Simulation summary

compound & system & theory & remark & Hf 5d character of the excess-electron orbital in the relaxed anion [%] & Hf 6s character of the excess-electron orbital in the relaxed anion [%] & I 5p character of the excess-electron orbital in the relaxed anion [%] & proportion of the added electron's orbital lying outside the occupied shells of the free atoms at the optimized anion geometry [%] & RMS radius of the excess-electron orbital in the relaxed anion [Å] \\
\hline
gaseous HfI3 & name: hafnium triiodide & ωB97M-V//ωB97X-D3(BJ) & a ground state's spin is unsure; spin-contaminated & 62 & 28 & 4 & 7 & 1.9 \\